Calculated properties

hydroxylated (101) face of α-cristobalite SiO2 with 4.9 OH nm⁻² present as single silanols, band of the torsion of OH bonded to Si (mixed with the antisymmetric Si-O stretch of O bonded to two Si; one mode per cell) at the reacting site after the step O-H* + SiMe3(NC4H8) → O-SiMe2(NC4H8)* + CH4, 1.6 nm² cell by rev-vdW-DF2 (remark: such values missed their lab check in r2SCAN+rVV10; the product may have lower forms) -> ν̃_harm 1101 cm⁻¹